Simulation summary

| crystal | symmetry | system | experiment | theory | remark | result |
|---|---|---|---|---|---|---|
| gallium zinc oxide (amorphous, 1 Ga per 5 Zn) | - | O atom (neighbours Zn at 1.91 Å (which has 4 O), Zn at 1.99 Å (4 O), Zn at 2.02 Å (5 O), Zn at 2.03 Å (4 O); 3.3 Å from the defect) at an O vacancy (charge 0; the missing O was bonded to 2 Ga and 1 Zn; nearest metals Ga at 1.3 Å, Ga at 1.5 Å, Zn at 2.6 Å, Zn at 3.1 Å and Zn at 3.1 Å) | - | HSE06 on r²SCAN geometries | such values missed their lab check; a learned potential made the glass | quadrupole coupling C_Q of ¹⁷O -1.81 MHz; field-gradient asymmetry η 0.80 |
| Co | P63/mmc | (2-1-10) surface, unreconstructed, terrace ending in a close pair of planes, vicinal to (10-10), second lowest-energy edge termination in PBEsol, whose least coordinated atom is Co with 5 neighbours | Co (hcp, P63/mmc): work function = 5 eV | RPBE on rescaled PBEsol geometries | not checked against measurements | work function 3.87 eV |